Calculated properties

Mn solute in niobium subnitride [No. 162] (rich limits set by the pure elements or spontaneous vacancies, ignoring other compounds) was studied in PBEsol on r2SCAN geometries (remark: the same calculation in r2SCAN missed its lab check), where its equilibrium activation energy of diffusion by Nb vacancies, from its most stable site (Nb-rich) equals 5.53 eV and its equilibrium activation energy of diffusion by Nb vacancies, from its most stable site (N-rich) equals 3.92 eV.

Y solute in niobium(III) nitride [No. 187] (rich limits set by the pure elements or spontaneous vacancies, ignoring other compounds) was studied in optB86b-vdW on r2SCAN geometries (remark: the same calculation in r2SCAN missed its lab check), where its equilibrium activation energy of diffusion by Nb vacancies, from its most stable site (Nb-rich) equals 6.09 eV and its equilibrium activation energy of diffusion by Nb vacancies, from its most stable site (N-rich) equals 3.42 eV.